When the (201) surface of YSb3S6 (space group P21/m) is calculated with r²SCAN (remark: perhaps lowered by a distortion), the surface energy is 0.18 J/m².

We ran r²SCAN on the (100) surface of NbRh (space group P4/mmm) and found that its surface energy is 2.60 J/m².

We ran r²SCAN on the NaCaP (331) surface (space group No. 216) (remark: may be polar) and found that its surface energy is 0.64 J/m².

When the Sr2MgH6 (0001) surface (space group No. 164) is calculated with r²SCAN, the surface energy is 0.50 J/m².